First-principles data

* NaCl-type SnSe, (001) surface, 15.1 Å thick layer: PET-OMat-S (machine-learned potential) surface energy 0.14 J/m2
* α-Fe, (110) surface, 4.0 Å thick layer: GGA-PBE surface energy 2.42 J/m2 [measured: Fe (Im-3m): mean surface energy 2.1 J/m² (generally measured just below the melting point)]
* anti-CdI2-type Ti2O [#164], (10-10) surface, 7.7 Å thick layer: MACE-MPA-0 (machine-learned potential) surface energy 2.07 J/m2
* RuIr2NiAl4 [#166], (10-10) surface, 4.8 Å thick layer: SevenNet-0 (machine-learned potential) surface energy 2.07 J/m2
* Al4N3F3 [#5], (100) surface, 12.3 Å thick layer: PET-MAD-S 1.6 (machine-learned potential) surface energy 1.95 J/m2
* high-temperature BaGeO3, (001) surface, 19.3 Å thick layer: LDA (remark: doubtful: it includes the strain energy of another functional's geometry) surface energy 0.46 J/m2
* Ta2NbCN2 [#38], (010) surface, 13.8 Å thick layer: GGA-PBE surface energy 3.13 J/m2
* In5P3Bi2 [I-4m2], (100) surface, 4.4 Å film: MACE-MPA-0 (machine-learned potential) surface energy 0.33 J/m2
* MnNiAs [F-43m], (110) surface, 8.0 Å film: r²SCAN (remark: doubtful: it includes the strain energy of another functional's geometry) surface energy 1.41 J/m2
* wurtzite AlAs [#186], (10-10) surface, 10.5 Å thick layer: r²SCAN surface energy 0.76 J/m2
* ilmenite-type MgSnO3 [#148], (0001) surface, 9.4 Å thick layer: rigid-ion Morse (force field) surface energy 0.99 J/m2
* Ta2VN3 [#189], (10-11) surface, 7.2 Å thick layer: GGA-PBEsol surface energy 2.69 J/m2
* CuSc [#63], (010) surface, 9.9 Å thick layer: GGA-PBE (remark: doubtful: it includes the strain energy of another functional's geometry) surface energy 1.17 J/m2
* Ta2NbRu3 [P4/mmm], (110) surface, 6.4 Å film: PET-OMat-S (machine-learned potential) surface energy 2.27 J/m2
* ordered Hf0.5Ti0.5GeSi [#22], (110) surface, 6.5 Å thick layer: PET-OMat-S (machine-learned potential) surface energy 1.43 J/m2
* In [#229], (001) surface, 9.5 Å thick layer: GGA-PBE surface energy 0.36 J/m2 [measured: In (I4/mmm): mean surface energy 0.6 J/m²]